DFT results

HISS gives an O vacancy in monoclinic hafnium oxide in P2₁/c (O site, CN = 4 (Hf), d_avg = 2.20 Å, M = 1 μB (q = -1), 2 μB (q = -2)) (remark: the spin is unsure; from an extrapolated curve; such barriers missed their lab check, and real ones can be far lower) a non-radiative electron-capture barrier by Marcus theory, starting from charge state -1 of 0.12 eV.

HISS gives interstitial As in diamond cubic Si in Fd-3m (net spin 1 μB at charge 0 and 0 μB at charge -1) (remark: other motions may carry the capture; one vibration describes it poorly; such barriers missed their lab check, and real ones can be far lower) a non-radiative electron-capture barrier by Marcus theory, starting from charge state 0 of 0.11 eV and a Marcus hole-capture barrier, q = -1 of 1.36 eV.

DD-r2SCAN predicts that Rh in an interstitial position in gallium nitride (GaN) (spin-polarized, total moment 0 μB at charge state +3 and 1 μB at charge state +2) (remark: such barriers missed their lab check, and real ones can be far lower) has a non-radiative electron-capture barrier by Marcus theory, starting from charge state +3 of 0.93 eV, a classical hole capture barrier at charge +2 from the configuration coordinate diagram of 0.03 eV and a Marcus hole-capture barrier, q = +2 of 0.02 eV.

HISS predicts that N in an interstitial position in 4H-silicon carbide in P6₃mc (spin-polarized, total moment 0 μB at charge state +1 and 1 μB at charge state 0) (remark: such barriers missed their lab check, and real ones can be far lower) has a non-radiative electron-capture barrier by Marcus theory, starting from charge state +1 of 1.98 eV, a classical hole capture barrier at charge 0 from the configuration coordinate diagram of 0.22 eV and a Marcus hole-capture barrier, q = 0 of 0.17 eV.

HSE06 gives W in an interstitial position in zinc-blende SiGe in F4̄3m (alloy with ordered site occupancy, spin-only moment 1 μ_B at charge state +1, 0 μ_B at charge state 0) (remark: other motions may carry the capture; such barriers missed their lab check, and real ones can be far lower) a non-radiative electron-capture barrier by Marcus theory, starting from charge state +1 of 1.31 eV.